gas-phase abstraction reaction of BCl3 with SiCl3 to give BCl2 and SiCl4
functional: PW6B95-D3(BJ)//ωB97X-D3(BJ)
remark: the same calculation in ωB97M-V missed its lab check on activation energies
ΔH‡ (298 K, doublet path, vs. separated reactants): 55.4 kJ mol⁻¹

gas-phase reaction Mo((CH3)3CN)2(N(CH3)2)2 → MoH((CH3)3CN)2(N(CH3)2) + CH3NCH2
functional: ωB97M(2)//PBE0-D3(BJ)
remark: the same calculation in ωB97M-V missed its lab check on main-group barriers
activation enthalpy ΔH‡ at 298 K, one step: 193.5 kJ mol⁻¹

gas-phase reaction InH2(NHMe) → InH + MeNH2
functional: PBE0-D3(BJ)
remark: not checked against measurements
ΔH‡_298K for a single step: 190.0 kJ mol⁻¹
entropy of activation at 298 K and 1 bar (one step): 5 J/(mol K)

gas-phase reaction HfCl3(NHtBu) → HfCl3(NH2) + Me2C=CH2
functional: CCSD(T)//PBE0-D3(BJ)
remark: not checked against measurements
ΔH‡_298K for a single step: 274.3 kJ mol⁻¹

the gas-phase oxidative addition Rh(MeCp) + H2O → RhH(MeCp)(OH)
functional: CCSD(T)//ωB97X-D3(BJ)
remark: the same calculation in ωB97M-V missed its lab check on activation energies; its basis overbinds saddles with such heavy atoms, so the barrier is probably too low
298 K activation enthalpy for the singlet channel measured from the separated-reactant asymptote: -2.2 kJ mol⁻¹

gas-phase reaction Zn(C2H5)(acac) → ZnH(acac) + C2H4, acac: acetylacetonate
functional: CCSD(T)//PBE0-D3(BJ)
remark: the same calculation in ωB97M-V missed its lab check on main-group barriers
activation enthalpy ΔH‡ at 298 K, one step: 195.9 kJ mol⁻¹

gas-phase reaction TiH(NEtMe)3 → Ti(NEtMe)2 + HNEtMe
functional: CCSD(T)//PBE0-D3(BJ)
remark: not checked against measurements; the saddle lies below the separated products; the products need a change of spin
ΔH‡_298K for a single step: 199.8 kJ mol⁻¹

the gas-phase reaction MoF6 + Si(NH2)4 → Mo(NH2)F5 + SiF(NH2)3, second reactant: a molecular model of an amino group; surface modeled: silicon nitride
functional: PBE0-D3(BJ)//ωB97X-D3(BJ)
remark: not checked against measurements
298 K activation enthalpy for the singlet channel measured from the separated-reactant asymptote: 18.8 kJ mol⁻¹

the gas-phase reaction ZnH2 + H2O → ZnH(OH) + H2
functional: PBE0-D3(BJ)
remark: not checked against measurements; the barrier from the reactants' complex may be much higher
one-step activation enthalpy at 298 K relative to the separated reactants: 60.9 kJ mol⁻¹
entropy of activation at 298 K and 1 bar (elementary step, from separated reactants): -114 J/(mol K)

the gas-phase oxidative addition MoCp(CO)(NO) + NH3 → MoH(NH2)Cp(CO)(NO)
functional: PW6B95-D3(BJ)//ωB97X-D3(BJ) (ωB97X-V for some structures)
remark: the same calculation in ωB97M-V missed its lab check on activation energies
298 K activation enthalpy for the singlet channel measured from the separated-reactant asymptote: 11.6 kJ mol⁻¹

the gas-phase reaction La(OEt)3 + H2O → La(OH)(OEt)2 + EtOH
functional: ωB97M(2)//PBE0-D3(BJ)
remark: not checked against measurements; the saddle lies below the separated products; the reactants first form a complex; the barrier from the reactants' complex may be much higher
one-step activation enthalpy at 298 K relative to the separated reactants: -64.0 kJ mol⁻¹

the gas-phase reaction ReO3Me + HF → ReO3F + CH4
functional: ωB97M(2)//PBE0-D3(BJ)
remark: not checked against measurements; the barrier from the reactants' complex may be much higher
one-step activation enthalpy at 298 K relative to the separated reactants: 128.9 kJ mol⁻¹